Calculated properties

* 4H-SiC, complex of a P-for-C substitution and a Be-for-Si substitution, 4H polytype, charge 0, spin 1/2, on the hexagonal site of Si and the quasi-cubic site of C, about C1 symmetry, nucleus: Be with 3 C at 1.81 to 1.85 Å and 1 P at 2.12 Å, part of the defect, 2.12 Å from the atom with the most spin: HSE06 net p spin on the atom (in its PAW sphere) 0.023 electrons
* clean monoclinic ZrO2(-111) slab, C atom (bonded to 3 H and C; 2.3 Å above the adsorbate-free surface's top heavy atom) of intact adsorbed AlEt3, θ = 0.75 nm⁻²: PBEsol ΔSCF on r²SCAN+rVV10 geometries (remark: not checked against measurements) core-level C 1s binding-energy shift (relative to C bonded to 3 H and C in gaseous AlEt3) -1.16 eV
* an extra O atom in amorphous W50Si20N30, in one cell, at the most stable site, with nearby atoms Si 1.65, W 2.00, W 2.15 Å away: r2SCAN (remark: a learned potential made the glass) Bader charge of O -1.43 e, rough partial volume of O 11.8 Å³, largest displacement of a host atom (one of W) 0.56 Å
* clean In0.5Ga0.5As(110) surface, recoil ejection of Ga from the surface, single trajectory, Ga bonded to 3 As atoms of the slab and 0.84 Å lower than the highest atom, given 6.373 eV of kinetic energy along the outward normal, 1.46 nm² supercell, T = 0 K: r²SCAN molecular dynamics greatest force pulling the Ga back 2.43 eV/Å, rise of the Ga at the greatest force 1.11 Å, angle of its flight from the normal (as the Ga comes clear) 10 degrees, kinetic energy of its lateral motion (as the Ga comes clear) 0.02 eV, kinetic energy of the slab (as the Ga comes clear) 0.21 eV, largest displacement in the slab (as the Ga comes clear) 0.67 Å
* Si–O bond breaking by H2O in aqueous solution for Si(C6H5)(OH)2–OSiH3, a cluster model of a low-k dielectric film or silane monolayer, extra explicit H2O: 3, medium: pure water, mechanism: associative: r²SCAN-D4/SMD//B3LYP-D4 (remark: this method missed its lab check) Gibbs energy barrier at 25 °C (largest rise from the reactants or any minimum reached first) 76.3 kJ/mol, log10 of the Eyring rate per bond in s⁻¹ (25 °C, in pure water) -0.6
* Al(CH3O)(CH3)Cl + CH3OH → Al(CH3O)2Cl + CH4 TS (protolysis, gas phase), on the singlet surface: ωB97X-D3(BJ) Al-C distance (breaking bond) 2.09 Å, Al-C Mayer bond order (breaking bond) 0.71, H-O distance (breaking bond) 1.22 Å, H-O Mayer bond order (breaking bond) 0.41, Al-O distance (forming bond) 1.82 Å, Al-O Mayer bond order (forming bond) 0.72
* Fe2/MoS2 monolayer, freestanding, with 1 in 16 top S atoms vacant, no reaction with the surface: r²SCAN+rVV10 (remark: this method missed its lab check; only one of the forms has an atom in the vacancy; its magnetic state differs between methods) energy of the heaped or upright form less the flat-lying form 2.16 eV
* surface Si vacancy on Si-terminated WSi2(001) (C11b phase), most stable bulk-truncated termination: RPBE (remark: not checked against measurements; this ideal face wouldn't be stable in equilibrium; may not be converged with the cell's size) effective formation energy (against the bulk, stoichiometric crystal at 300 °C) 0.10 eV